DFT results

## rhombohedral Cs2F6ScTl (R3, no. 146)
HSE results
calculated band gap: 6.70 eV

## orthorhombic Co3FeP2Sc2 (Amm2, no. 38)
GGA-PBE results
magnetic moment: 0.00 μB per atom

## monoclinic BC8La (C2/m, no. 12)
GGA-PBE results
magnetic moment: 0.00 μB per atom

## hexagonal Pd3Zr (P63/mmc, no. 194)
r²SCAN results
formation energy: -0.83 eV per atom

## cubic GaHfNi2 (Fm-3m, no. 225)
GGA-PBE results
calculated band gap: 0.00 eV

## tetragonal Cd3Mg3S4Se2 (P-4m2, no. 115)
r2SCAN+rVV10 results
magnetic moment: 0.00 μB per atom

## Rb4Au3Sb2 (P-3m1)
r²SCAN results
volume: 37.6 Å³ per atom

## trigonal Cs2O6TeTh (P-3m1, no. 164)
r²SCAN results
formation energy: -2.09 eV per atom

## VW4C4N (P3m1)
r²SCAN results
bulk modulus: 387 GPa

## monoclinic ClPtTe (C2/m, no. 12)
r2SCAN+D4 results
volume: 28.1 Å³ per atom

## antifluorite dirhodium phosphide
r²SCAN results
formation energy: -0.84 eV per atom

## Sr2Pb2EuCu3O8 (P4/mmm)
r²SCAN results
formation energy: -1.82 eV per atom

## NbSe2Br2 (C2/m)
r2SCAN+D4 results
density: 5.20 g/cm³
energy above competing phases: -15 meV/atom

## BaCrSi2O6 (P4/mmm)
r2SCAN+U results
formation energy: -2.99 eV per atom

## FeSi2 (Cmce)
r²SCAN results
formation energy: -0.28 eV per atom
measured: formation enthalpy = -0.282 eV/atom (298 K)

## cubic AsMn2Nb (Fm-3m, no. 225)
GGA-PBE results
density: 8.88 g/cm³
energy above competing phases: 264 meV/atom
cohesive energy: 4.53 eV/atom
states at Fermi level: 0.15 per eV per atom

## K2NiF4-type FeO4Sr2
r2SCAN+U+rVV10 results
remark: the magnetic order is undecided
magnetic moment: 0.57 μB per atom

## monoclinic B4IrTa4 (C2/m, no. 12)
GGA-PBE results
formation energy: -0.76 eV per atom

## Li3Ni4O8 (C2)
r2SCAN+U results
remark: the magnetic order is undecided
largest atomic moment: 0.96 μB
magnetisation: 0.09 T
lead of parallel spins over the best other order: -4 meV per magnetic atom

## cubic Co2FeV (Fm-3m, no. 225)
r²SCAN results
volume: 11.7 Å³ per atom

## monoclinic AsLiSSe (Cc, no. 9)
r2SCAN+D4 results
density: 3.89 g/cm³
energy above competing phases: -4 meV/atom

## orthorhombic zinc aluminum selenide (Amm2, no. 38)
an optimally tuned hybrid (PBE-based, with a spin-orbit correction) results
calculated excess of the least direct gap over the band gap, by the optimally tuned hybrid: 0.17 eV

## monoclinic AsCaFeO5 (C2/c, no. 15)
r2SCAN+U results
largest atomic moment: 3.83 μB
magnetisation: 0.00 T
lead of parallel spins over the best other order: -140 meV per magnetic atom

## rhombohedral BrLi3S3Te (R3m, no. 160)
HSE results
calculated least direct gap: 3.10 eV

## cubic CLiNi3 (Pm-3m, no. 221)
r²SCAN results
density: 6.28 g/cm³
energy above competing phases: 36 meV/atom
cohesive energy: 4.66 eV/atom
states at Fermi level: 0.67 per eV per atom

## KSbS3 (Pc)
r2SCAN+rVV10 results
magnetic moment: 0.00 μB per atom

## rhombohedral MgNi2O6Te (R3, no. 146)
r2SCAN+U results
magnetic moment: 0.00 μB per atom

## monoclinic Cl3I6K2Ta3 (C2/m, no. 12)
rev-vdW-DF2 results
density: 5.31 g/cm³

## orthorhombic C4CrSc3 (Immm, no. 71)
r²SCAN results
density: 4.26 g/cm³

## rhombohedral IrO2Tl (R-3m, no. 166)
HSE06+D3 results
calculated band gap: 0.27 eV

## hexagonal B6ErTi2 (P6/mmm, no. 191)
GGA-PBE results
density: 6.36 g/cm³
energy above competing phases: 11 meV/atom
states at Fermi level: 0.19 per eV per atom

## triclinic Ba3Sb2Te6 (P-1, no. 2)
r2SCAN+rVV10 results
magnetic moment: 0.00 μB per atom